Formula, System, Method, Remark, Change in anion energy upon geometry optimization from the neutral structure [eV]
gaseous AsO2, name: arsenic dioxide, ωB97M-V//ωB97X-D3(BJ), -, -0.23
gaseous Nb(NtBu)Br2, name: dibromo(tert-butylimido)niobium, ωB97M-V//ωB97X-D3(BJ), spin-contaminated, -0.29
gaseous InBr3(SMe2), name: tribromo(dimethyl sulfide)indium, ωB97M-V//ωB97X-D3(BJ), -, -1.31